Computed values

mBEEF predicts that TiMoRuIr₅ (space group Pmm2) has an electronic DOS in a window of about ±0.2 eV centered on the Fermi energy of 0.521 states/eV per atom.
HSE12 predicts that Ba2AuNiSb2 (space group P-6m2) has a cell volume per atom of 30 A^3/atom.
DFT-LDA predicts that TaVSSe3 (space group P3m1) has a magnetization M of 0.0 μ_B/atom.
PET-OMat-S (machine-learned potential) gives Fe₂NiZnC (space group P4/mmm) (with the lattice vectors of Fe₂NiZnN) a K0 of 164 GPa.
HSE03 predicts that Hf3Cr2In3 (space group Immm) (remark: not the ground state) has a magnetization M of 0.8 μ_B/atom.
HSE06 hybrid DFT predicts that LiNbRhAl (space group F-43m) has a ν_VRH of 0.259, a longitudinal wave speed cL in a polycrystal of 6.632 km/s, a shear sound speed (polycrystalline) of 3.784 km/s and a Debye temperature from elastic constants of 517.6 K.
PBEsol+DMFT gives CrFe4Rh (space group F-43m) (+0.75% biaxial strain in the (001) plane) a largest lasting magnetic moment of any d shell in the paramagnetic regime of 1.492 Bohr magnetons, a largest instantaneous d-electron local moment of 2.671 Bohr magnetons and an effective mass enhancement of 2.885.
PET-OMat-S (machine-learned potential) gives AuCu₄In₃ (space group P3m1) a cell volume per atom of 18 A^3/atom.
r2SCAN meta-GGA gives Cu₈Sn₃ (space group C2/m) a ΔEf of 0.1 eV/atom.
HSE06 hybrid DFT predicts that PtPdAgIn (space group Pmmm) has an electronic DOS in a window of about ±0.2 eV centered on the Fermi energy of 0.188 states/eV per atom.
r2SCAN meta-GGA gives InGaSSe (space group Pmn21) a cell volume per atom of 24 A^3/atom.
HLE17 gives NiVO₄ (space group P2/c) an electronic DOS in a window of about ±0.4 eV centered on the Fermi energy of 0.337 states/eV per atom, a spin polarisation near the Fermi level of 89.15 % and a largest local magnetic moment (spin contribution) of 1.045 Bohr magnetons.
DD-RSH-CAM gives C₅H₁₀N₁₀O₂ (space group P-1) (pressurized to 1 GPa) a calculated energy band gap of 7.0 eV.
DFT-LDA gives In₄Al₂N₅P (space group P3m1) (remark: doubtful: it includes the strain energy of another functional's geometry) a ΔEf of -0.5 eV/atom.
r2SCAN meta-GGA gives ordered Hf₀.₇₅Ti₀.₂₅TaSi (space group Amm2) a cell parameter a of 5.119 Å, a b of 8.853 Å, a c-axis lattice parameter of 8.881 Å, a density of 11.71 g/cc, a mean nearest-neighbour distance of 2.616 Å and a shortest Ta–neighbor distance in the first coordination shell of 2.641 Å.
r2SCAN meta-GGA gives MgSn₃S₂Se₂ (space group R-3m) an electronic DOS in a window of about ±0.2 eV centered on the Fermi energy of 0.033 states/eV per atom.
r2SCAN meta-GGA gives BiTaO₄ (space group I4₁/amd) a Debye temperature from elastic constants of 283.7 K.
r2SCAN meta-GGA predicts that PtS (space group P6₃mc) has an electronic DOS in a window of about ±0.2 eV centered on the Fermi energy of 0.747 states/eV per atom, a Fermi-surface average of vF of 4.421 10⁵ m/s and a total energy with respect to the P42/mmc structure of 498.5 meV atom⁻¹.
DFT-LDA gives FeOBr (space group P2/c) a cell volume per atom of 16 A^3/atom.
HSE06 hybrid DFT predicts that K₂VCl₃F (space group Immm) (ferromagnetic (110) sheets with alternating magnetization) has a calculated energy band gap of 3.9 eV.
SevenNet-0 (machine-learned potential) predicts that Ni₂AuIn₄ (space group R-3m) has an elastic stiffness c44 of 24.76 GPa, a ν_VRH of 0.385, a longitudinal wave speed cL in a polycrystal of 3.438 km/s, a shear sound speed (polycrystalline) of 1.489 km/s and a Debye temperature from elastic constants of 184.4 K.
r2SCAN+rVV10 gives Fr₂PtF₅ (space group P4/mmm) (remark: doubtful: it includes the strain energy of another functional's geometry) a ΔEf of -2.3 eV/atom.
RPA@r2SCAN gives Bi₃AlO (space group Pm-3m) (remark: doubtful: it includes the strain energy of another functional's geometry) a ΔEf of 0.0 eV/atom.
r2SCAN+rVV10 predicts that Ge₂AlTaO₆ (space group R-3) has an effective mass of electrons of 1.54 mₑ.